Simulation summary

| Formula | Symmetry | Theory | Remark | Result |
|---|---|---|---|---|
| Al5PSb4 | No. 44 | PET-MAD-S 1.6 (machine-learned potential) | - | shear modulus (Hill average) 30.86 GPa; Young's modulus (Hill average) 77.99 GPa; highest zone-centre vibration of the computed cell 400.8 cm⁻¹; Poisson's ratio (Hill average) 0.264; Vickers hardness (empirical estimate) 4.660 GPa; longitudinal speed of sound in a polycrystal 4.935 km/s |
| Ni4SnSiO8 | No. 216 | PBEsol | - | shear modulus (Hill average) 55.74 GPa; Young's modulus (Hill average) 152.7 GPa; highest zone-centre vibration of the computed cell 732.1 cm⁻¹; largest spin moment on one atom 1.538 μB; energy of mixing from Ni2SiO4 and Ni2SnO4 in the Fd-3m structure 21.09 meV/atom; Poisson's ratio (Hill average) 0.369 |
| GaO | No. 71 | PBEsol | - | shear modulus (Hill average) 51.83 GPa; Young's modulus (Hill average) 133.4 GPa; Poisson's ratio (Hill average) 0.287; longitudinal speed of sound in a polycrystal 5.727 km/s; transverse speed of sound in a polycrystal 3.129 km/s; elastic Debye temperature 436.9 K |
| HfZrIr4 | No. 216 | MACE-MPA-0 (machine-learned potential) | - | shear modulus (Hill average) 84.79 GPa; Young's modulus (Hill average) 228.2 GPa; elastic constant C11 342.3 GPa; elastic constant C12 198.1 GPa; elastic constant C44 94.51 GPa; highest zone-centre vibration of the computed cell 255.0 cm⁻¹ |
| ZnGeSbAs | No. 24 | PBEsol | - | shear modulus (Hill average) 31.44 GPa; Young's modulus (Hill average) 80.04 GPa; highest zone-centre vibration of the computed cell 243.4 cm⁻¹; energy of mixing from ZnGeAs2 and ZnGeSb2 in the I-42d structure 26.97 meV/atom; Poisson's ratio (Hill average) 0.273; longitudinal speed of sound in a polycrystal 4.276 km/s |
| B5N3As2 | Cm | GFN1-xTB (tight binding) | - | shear modulus (Hill average) 197.3 GPa; Young's modulus (Hill average) 468.4 GPa; Poisson's ratio (Hill average) 0.187; Vickers hardness (empirical estimate) 29.80 GPa |
| AgInTeSe | P21 | MACE-MPA-0 (machine-learned potential) | - | shear modulus (Hill average) 10.70 GPa; Young's modulus (Hill average) 29.21 GPa; highest zone-centre vibration of the computed cell 199.7 cm⁻¹; energy of mixing from AgInTe2 and AgInSe2 in the P21 structure 6.871 meV/atom; Poisson's ratio (Hill average) 0.365; longitudinal speed of sound in a polycrystal 3.016 km/s |
| Sr3Pt4Zn4 | No. 217 | SevenNet-0 (machine-learned potential) | - | shear modulus (Hill average) 15.13 GPa; Young's modulus (Hill average) 42.46 GPa; elastic constant C11 104.6 GPa; elastic constant C12 57.54 GPa; elastic constant C44 11.17 GPa; Poisson's ratio (Hill average) 0.403 |
| CaYCuTe3 | P21/m | PET-OMAD-S+D3(BJ) (machine-learned potential) | - | shear modulus (Hill average) 20.16 GPa; Young's modulus (Hill average) 52.74 GPa; Poisson's ratio (Hill average) 0.308; longitudinal speed of sound in a polycrystal 3.479 km/s; transverse speed of sound in a polycrystal 1.833 km/s; elastic Debye temperature 204.6 K |
| RuCo2Cu | No. 160 | SevenNet-l3i5 (machine-learned potential) | - | shear modulus (Hill average) 57.78 GPa; Young's modulus (Hill average) 157.7 GPa; elastic constant C11 313.9 GPa; elastic constant C12 171.9 GPa; elastic constant C13 116.7 GPa; elastic constant C33 315.7 GPa |
| Sr2MgAu | No. 123 | PET-OMat-S (machine-learned potential) | - | shear modulus (Hill average) 11.16 GPa; Young's modulus (Hill average) 29.24 GPa; elastic constant C11 42.50 GPa; elastic constant C12 19.51 GPa; elastic constant C13 21.89 GPa; elastic constant C33 26.65 GPa |
| BaNiO2 | P3121 | PBEsol | - | shear modulus (Hill average) 31.98 GPa; Young's modulus (Hill average) 86.56 GPa; elastic constant C11 133.8 GPa; elastic constant C12 80.93 GPa; elastic constant C13 78.72 GPa; elastic constant C33 139.9 GPa |
| Ga2AlAsS3 | Cm | MACE-MPA-0 (machine-learned potential) | - | shear modulus (Hill average) 21.89 GPa; Young's modulus (Hill average) 55.74 GPa; highest zone-centre vibration of the computed cell 461.4 cm⁻¹; Poisson's ratio (Hill average) 0.273; longitudinal speed of sound in a polycrystal 4.514 km/s; transverse speed of sound in a polycrystal 2.522 km/s |
| FrAsH | No. 12 | PET-MAD-S 1.6 (machine-learned potential) | doubtful: it relaxed to a cell whose proportions differ from the given one's by over 8% | shear modulus (Hill average) 5.98 GPa; Young's modulus (Hill average) 15.23 GPa; Poisson's ratio (Hill average) 0.273; longitudinal speed of sound in a polycrystal 1.890 km/s; transverse speed of sound in a polycrystal 1.057 km/s; elastic Debye temperature 111.6 K |
| In2Al2AsSb3 | No. 156 | PBEsol | - | shear modulus (Hill average) 24.29 GPa; Young's modulus (Hill average) 62.82 GPa; elastic constant C11 85.44 GPa; elastic constant C12 37.65 GPa; elastic constant C13 26.86 GPa; elastic constant C33 102.5 GPa |
| LaFeCoB2 | No. 119 | r2SCAN | - | shear modulus (Hill average) 76.33 GPa; Young's modulus (Hill average) 193.7 GPa; elastic constant C11 312.0 GPa; elastic constant C12 72.59 GPa; elastic constant C13 77.72 GPa; elastic constant C33 201.5 GPa |
| SrMgPtGa2 | No. 44 | MACE-MPA-0 (machine-learned potential) | - | shear modulus (Hill average) 23.30 GPa; Young's modulus (Hill average) 60.60 GPa; Poisson's ratio (Hill average) 0.300; longitudinal speed of sound in a polycrystal 3.478 km/s; transverse speed of sound in a polycrystal 1.858 km/s; elastic Debye temperature 220.6 K |
| NaAuC2 | No. 123 | SOGGA | - | shear modulus (Hill average) 26.11 GPa; Young's modulus (Hill average) 67.26 GPa; elastic constant C11 39.31 GPa; elastic constant C12 15.50 GPa; elastic constant C13 4.53 GPa; elastic constant C33 585.9 GPa |
| Fe5Pt4Ni | No. 47 | EAM (force field) | - | shear modulus (Hill average) 47.16 GPa; Young's modulus (Hill average) 130.6 GPa; Poisson's ratio (Hill average) 0.385; longitudinal speed of sound in a polycrystal 4.112 km/s; transverse speed of sound in a polycrystal 1.780 km/s; elastic Debye temperature 258.1 K |
| Hg6Zn3Cd3Se4Te8 | No. 5 | Stillinger-Weber (force field) | - | shear modulus (Hill average) 18.85 GPa; Young's modulus (Hill average) 50.09 GPa; highest zone-centre vibration of the computed cell 293.9 cm⁻¹; energy of mixing from Hg3Zn3Se2Te4 and Hg3Cd3Se2Te4 in the Pmm2 structure 1.563 meV/atom; Poisson's ratio (Hill average) 0.329; longitudinal speed of sound in a polycrystal 3.242 km/s |
| SrIn2P2 | No. 12 | PET-MAD-S 1.6 (machine-learned potential) | - | shear modulus (Hill average) 33.51 GPa; Young's modulus (Hill average) 83.21 GPa; Poisson's ratio (Hill average) 0.241; longitudinal speed of sound in a polycrystal 4.542 km/s; transverse speed of sound in a polycrystal 2.652 km/s; elastic Debye temperature 294.0 K |
| CuAu3Ag2In4Sn2 | No. 42 | PET-OMAD-S (machine-learned potential) | - | shear modulus (Hill average) 13.38 GPa; Young's modulus (Hill average) 37.88 GPa; highest zone-centre vibration of the computed cell 177.6 cm⁻¹; energy of mixing from Au2AgIn2Sn and Cu2AgIn2Sn in the P-4m2 structure 0.139 meV/atom; Poisson's ratio (Hill average) 0.415; longitudinal speed of sound in a polycrystal 3.049 km/s |
| MgHg4STe2Se2 | No. 6 | PET-MAD-S 1.6 (machine-learned potential) | - | shear modulus (Hill average) 12.84 GPa; Young's modulus (Hill average) 35.02 GPa; highest zone-centre vibration of the computed cell 289.1 cm⁻¹; energy of mixing from MgHg4SSe4 and MgHg4STe4 in the R3m structure 6.753 meV/atom; Poisson's ratio (Hill average) 0.364; longitudinal speed of sound in a polycrystal 2.952 km/s |
| LaZn3Al | No. 107 | SevenNet-l3i5 (machine-learned potential) | - | shear modulus (Hill average) 16.87 GPa; Young's modulus (Hill average) 46.25 GPa; elastic constant C11 82.41 GPa; elastic constant C12 37.13 GPa; elastic constant C13 55.00 GPa; elastic constant C33 80.93 GPa |